Calculated properties

Compound; Symmetry; Case; Method; Remark; Result
Bi2 Sb2 Se1 Te5; No. 12; neutral Sb vacancy, supercell of 40 atoms; LDA; doubtful; "net spin moment of the cell 0.000 μB; largest spin moment on one atom 0.000 μB"
zinc blende silicon carbide; -; Br on the C site, x_Br = 6.25%; r2SCAN; doubtful; "net spin moment of the cell 0.218 μB; largest spin moment on one atom 0.003 μB"
MnCu3Te4; P-43m; neutral Cu-on-Mn antisite, 32-atom cell; HSE06; doubtful; net spin moment of the cell 5.902 μB
Co1 Pt3; No. 221; Ta on the Co site, 1 out of 8; HSEsol; doubtful; net spin moment of the cell 23.32 μB
Bi2 Mn1 O6 Zn1; No. 146; neutral H interstitial, supercell of 30 atoms; r2SCAN; -; "net spin moment of the cell 10 μB; largest spin moment on one atom 3.356 μB"
F4 O1 V2; No. 2; neutral interstitial O, supercell of 28 atoms; HLE17; -; "net spin moment of the cell 14 μB; largest spin moment on one atom 2.173 μB"
Li2 Na2 P2 Sr1; No. 166; neutral P vacancy, supercell of 49 atoms; v2-sregTM; doubtful; "net spin moment of the cell 0.250 μB; largest spin moment on one atom 0.005 μB"
ceria (CeO2); No. 225; C on the O site, x_C = 6.25%; r2SCAN; -; "net spin moment of the cell 2 μB; largest spin moment on one atom 1.259 μB"
Mg2OS; Pmmn; neutral Mg interstitial, 32-atom cell; LAK; doubtful: the moment doesn't fit the electron count, so bands are partly filled on this k-mesh; "net spin moment of the cell 1.04 μB; largest spin moment on one atom 0.135 μB"
Ti2Si3C5; I-4m2; Ta substituting for Ti, 1 in 10; PBEsol; doubtful; "net spin moment of the cell 0.105 μB; largest spin moment on one atom 0.005 μB"
tetragonal barium tungstate; -; Gd on the Ba site, x_Gd = 12.5%; HSE06; doubtful; net spin moment of the cell 8 μB
2H-chromium disulfide; -; Al on the Cr site, 1 out of 8; r²SCAN+rVV10; doubtful: it relaxed to a cell whose proportions differ from the given one's by over 8%; "net spin moment of the cell 13.44 μB; largest spin moment on one atom 2.308 μB"
rubidium lithium molybdate (RbLiMoO4); No. 9; Pd on the Li site, 1 out of 4; PBEsol; -; "net spin moment of the cell 1 μB; largest spin moment on one atom 0.535 μB"
W2Mo2STe7; P3m1; neutral Te vacancy (site 6 of 7), 36-atom cell; r²SCAN+rVV10; -; "net spin moment of the cell 2.004 μB; largest spin moment on one atom 0.643 μB"
Ag2CdSiS4; Pmn21; Sb substituting for Cd, 1 in 4; PBEsol; -; "net spin moment of the cell 1 μB; largest spin moment on one atom 0.245 μB"
Mg1 O8 P2 Sn1; No. 12; Bi on the Sn site, 1 out of 4; r2SCAN; -; "net spin moment of the cell 1 μB; largest spin moment on one atom 0.146 μB"
Ag2ZnSiS4; Pc; Bi substituting for S (site 4 of 4), 1 in 16; PBEsol+D3(BJ); -; "net spin moment of the cell 1 μB; largest spin moment on one atom 0.200 μB"
epsilon-InSe; P-6m2; Ag substituting for Se (site 1 of 2), 1 in 16; LDA; doubtful; "net spin moment of the cell 0.001 μB; largest spin moment on one atom 0.000 μB"
CZTS (Cu2ZnSnS4); No. 82; Pt on the Zn site, 1 out of 4; r2SCAN; doubtful: the moment doesn't fit the electron count, so bands are partly filled on this k-mesh; "net spin moment of the cell 0.603 μB; largest spin moment on one atom 0.187 μB"
Ag3 C6 Co1 N6; No. 162; neutral Ag vacancy, supercell of 32 atoms; r2SCAN; -; "net spin moment of the cell 1 μB; largest spin moment on one atom 0.245 μB"
scheelite-type lutetium orthovanadate; No. 88; Dy on the Lu site, x_Dy = 12.5%; PBEsol; -; "net spin moment of the cell 5 μB; largest spin moment on one atom 4.873 μB"
Au; Fm-3m; V substituting for Au, 1 in 27; PBEsol; doubtful; net spin moment of the cell 3.615 μB
Co3 Rh1; No. 221; Au on the Rh site, 1 out of 8; PBEsol; doubtful; net spin moment of the cell 44.75 μB
Ir1 N2 Sn1 Sr5; No. 123; neutral Ir on the Sn site, supercell of 36 atoms; HSE12s; "not the ground state; doubtful: the run may have ended in a false, metastable or unconverged electronic or spin state"; "net spin moment of the cell 0.215 μB; largest spin moment on one atom 0.021 μB"
Si; Ia-3; V substituting for Si, 1 in 64; PBEsol; doubtful: the moment doesn't fit the electron count, so bands are partly filled on this k-mesh; "net spin moment of the cell 1.75 μB; largest spin moment on one atom 1.345 μB"
ZnBi2F12; -; neutral F vacancy (site 1 of 6) in a sheet, 30-atom cell; LDA; doubtful; "net spin moment of the cell 0.495 μB; largest spin moment on one atom 0.138 μB"
TiIr6Rh; Fm-3m; Fe substituting for Rh, 1 in 4; HSE06; doubtful; net spin moment of the cell 1.448 μB
ordered AlP0.5As0.5; No. 1; Si on the As site (site 4 of 4), 1 out of 8; HSE06; doubtful; "net spin moment of the cell 0.000 μB; largest spin moment on one atom 0.000 μB"
K3 Ni1 O2; No. 136; neutral K vacancy (12-fold site), supercell of 24 atoms; r²SCAN+rVV10; -; "net spin moment of the cell 5 μB; largest spin moment on one atom 1.083 μB"
O12 V5; No. 1; Ti on the vanadium site (site 5 of 5), x_Ti = 20%; r2SCAN; -; "net spin moment of the cell 0.000 μB; largest spin moment on one atom 0.000 μB"
F2 O9 Pb2 Ti4; No. 12; neutral Ti vacancy (next to 1 F and 5 O), supercell of 34 atoms; r²SCAN+rVV10; -; "net spin moment of the cell 2 μB; largest spin moment on one atom 0.778 μB"
ordered Mg0.125Zn0.875O; No. 121; N on the O site (next to 4 Zn), 1 out of 16; vdW-DF-C09; doubtful; "net spin moment of the cell 0.333 μB; largest spin moment on one atom 0.150 μB"